Calculations on TbB2C2 (space group No. 127) with r2SCAN yield a N_5d(E_F) of Tb in states/(eV·Tb atom) of 0.51, a N_2p(E_F) of B in states/(eV·B atom) of 0.096 and a N_2p(E_F) of C in states/(eV·C atom) of 0.065.

With r²SCAN+rVV10, we obtain for Rb3Pa2USe6 (space group No. 12) a N_6d(E_F) of Pa in states/(eV·Pa atom) of 0.35, a N_5f(E_F) of Pa in states/(eV·Pa atom) of 2.58, a N_6d(E_F) of U in states/(eV·U atom) of 0.53, a N_5f(E_F) of U in states/(eV·U atom) of 0.24 and a N_4p(E_F) of Se in states/(eV·Se atom) of 0.035.

With r²SCAN+rVV10, we obtain for La6MnSb2 (space group No. 189) a N_5d(E_F) of La in states/(eV·La atom) of 0.67, a N_4f(E_F) of La in states/(eV·La atom) of 0.066, a N_3d(E_F) of Mn in states/(eV·Mn atom) of 0.27, a N_5s(E_F) of Sb in states/(eV·Sb atom) of 0.006 and a N_5p(E_F) of Sb in states/(eV·Sb atom) of 0.11.

With r2SCAN, we obtain for IrPdP (space group No. 129) a N_5d(E_F) of Ir in states/(eV·Ir atom) of 0.090, a N_4d(E_F) of Pd in states/(eV·Pd atom) of 0.19 and a N_3p(E_F) of P in states/(eV·P atom) of 0.12.

With r2SCAN, we obtain for La3IrGa3Ge2 (space group No. 189) a N_4p(E_F) of Ge in states/(eV·Ge atom) of 0.093.

With r2SCAN, we obtain for RbPtSi (space group Cmce) a N_5d(E_F) of Pt in states/(eV·Pt atom) of 0.13 and a N_3p(E_F) of Si in states/(eV·Si atom) of 0.39.

With r2SCAN, we obtain for SrIrPdGe2 (space group I-4m2) a N_4d(E_F) of Sr in states/(eV·Sr atom) of 0.38, a N_5d(E_F) of Ir in states/(eV·Ir atom) of 0.91, a N_4d(E_F) of Pd in states/(eV·Pd atom) of 0.47, a N_4s(E_F) of Ge in states/(eV·Ge atom) of 0.037 and a N_4p(E_F) of Ge in states/(eV·Ge atom) of 0.41.

With r2SCAN, we obtain for Sc4AuAsSe2 (space group No. 10) a N_3d(E_F) of Sc in states/(eV·Sc atom) of 0.89, a N_5d(E_F) of Au in states/(eV·Au atom) of 0.054, a N_4s(E_F) of As in states/(eV·As atom) of 0.004, a N_4p(E_F) of As in states/(eV·As atom) of 0.073 and a N_4p(E_F) of Se in states/(eV·Se atom) of 0.071.

With r2SCAN, we obtain for ScZr6In (space group No. 123) a N_3d(E_F) of Sc in states/(eV·Sc atom) of 0.78, a N_4d(E_F) of Zr in states/(eV·Zr atom) of 1.01, a N_5s(E_F) of In in states/(eV·In atom) of 0.044 and a N_5p(E_F) of In in states/(eV·In atom) of 0.40.

With r2SCAN, we obtain for La2Ni4GaAs3 (space group No. 115) a N_5d(E_F) of La in states/(eV·La atom) of 0.44, a N_4f(E_F) of La in states/(eV·La atom) of 0.096, a N_3d(E_F) of Ni in states/(eV·Ni atom) of 0.56, a N_4s(E_F) of Ga in states/(eV·Ga atom) of 0.086, a N_4p(E_F) of Ga in states/(eV·Ga atom) of 0.30 and a N_4s(E_F) of As in states/(eV·As atom) of 0.029.

Calculations on BaLaI4 (space group C2/c) with r²SCAN+rVV10 yield a N_5d(E_F) of Ba in states/(eV·Ba atom) of 0.005, a N_5d(E_F) of La in states/(eV·La atom) of 0.049, a N_4f(E_F) of La in states/(eV·La atom) of 0.030 and a N_5p(E_F) of I in states/(eV·I atom) of 0.001.

Calculations on RbAmS4 (space group P4/nbm) with r²SCAN+rVV10 yield a N_6d(E_F) of Am in states/(eV·Am atom) of 0.10, a N_5f(E_F) of Am in states/(eV·Am atom) of 2.12 and a N_3p(E_F) of S in states/(eV·S atom) of 0.12.

Calculations on La2ScRh4P3 (space group No. 115) with r2SCAN yield a N_5d(E_F) of La in states/(eV·La atom) of 0.71, a N_4f(E_F) of La in states/(eV·La atom) of 0.093, a N_3d(E_F) of Sc in states/(eV·Sc atom) of 0.69, a N_4d(E_F) of Rh in states/(eV·Rh atom) of 0.56 and a N_3p(E_F) of P in states/(eV·P atom) of 0.30.

With r2SCAN, we obtain for CoNiCu (space group No. 156) a N_3d(E_F) of Co in states/(eV·Co atom) of 0.78, a N_3d(E_F) of Ni in states/(eV·Ni atom) of 0.85 and a N_3d(E_F) of Cu in states/(eV·Cu atom) of 0.12.

Calculations on MnRhPtGa (space group No. 47) with r2SCAN yield a N_3d(E_F) of Mn in states/(eV·Mn atom) of 0.16, a N_4d(E_F) of Rh in states/(eV·Rh atom) of 0.40, a N_5d(E_F) of Pt in states/(eV·Pt atom) of 0.16, a N_4s(E_F) of Ga in states/(eV·Ga atom) of 0.071 and a N_4p(E_F) of Ga in states/(eV·Ga atom) of 0.15.

With r2SCAN, we obtain for ZrFe4Al8 (space group No. 139) a N_4d(E_F) of Zr in states/(eV·Zr atom) of 0.79, a N_3d(E_F) of Fe in states/(eV·Fe atom) of 0.71 and a N_3p(E_F) of Al in states/(eV·Al atom) of 0.16.

With r²SCAN+rVV10, we obtain for HoZrSb (space group I4/mmm) a N_5d(E_F) of Ho in states/(eV·Ho atom) of 1.14, a N_4d(E_F) of Zr in states/(eV·Zr atom) of 1.13, a N_5s(E_F) of Sb in states/(eV·Sb atom) of 0.012 and a N_5p(E_F) of Sb in states/(eV·Sb atom) of 0.10.

Calculations on NiCu4Zn4 (space group No. 139) with r2SCAN yield a N_3d(E_F) of Ni in states/(eV·Ni atom) of 0.74, a N_3d(E_F) of Cu in states/(eV·Cu atom) of 0.095 and a N_3d(E_F) of Zn in states/(eV·Zn atom) of 0.008.

With r2SCAN, we obtain for Mg8AuAl2 (space group No. 71) a N_5d(E_F) of Au in states/(eV·Au atom) of 0.037 and a N_3p(E_F) of Al in states/(eV·Al atom) of 0.53.

Calculations on TiWGe (space group No. 62) with r2SCAN yield a N_3d(E_F) of Ti in states/(eV·Ti atom) of 0.73, a N_5d(E_F) of W in states/(eV·W atom) of 0.43, a N_4s(E_F) of Ge in states/(eV·Ge atom) of 0.007 and a N_4p(E_F) of Ge in states/(eV·Ge atom) of 0.069.

With r2SCAN, we obtain for Bi4Pd6O19 (space group No. 197) a N_6s(E_F) of Bi in states/(eV·Bi atom) of 0.24, a N_6p(E_F) of Bi in states/(eV·Bi atom) of 0.096, a N_4d(E_F) of Pd in states/(eV·Pd atom) of 0.62 and a N_2p(E_F) of O in states/(eV·O atom) of 0.45.

Calculations on Y4NSeS2 (space group No. 10) with r2SCAN yield a N_4d(E_F) of Y in states/(eV·Y atom) of 0.60, a N_2p(E_F) of N in states/(eV·N atom) of 0.066, a N_4p(E_F) of Se in states/(eV·Se atom) of 0.051 and a N_3p(E_F) of S in states/(eV·S atom) of 0.078.

Calculations on Pb2CdPtO6 (space group No. 65) with r2SCAN yield a N_6s(E_F) of Pb in states/(eV·Pb atom) of 0.033, a N_6p(E_F) of Pb in states/(eV·Pb atom) of 0.003, a N_4d(E_F) of Cd in states/(eV·Cd atom) of 0.003, a N_5d(E_F) of Pt in states/(eV·Pt atom) of 0.61 and a N_2p(E_F) of O in states/(eV·O atom) of 0.055.

Calculations on La4CoZn2 (space group No. 11) with r2SCAN yield a N_5d(E_F) of La in states/(eV·La atom) of 0.90, a N_4f(E_F) of La in states/(eV·La atom) of 0.095, a N_3d(E_F) of Co in states/(eV·Co atom) of 0.64 and a N_3d(E_F) of Zn in states/(eV·Zn atom) of 0.010.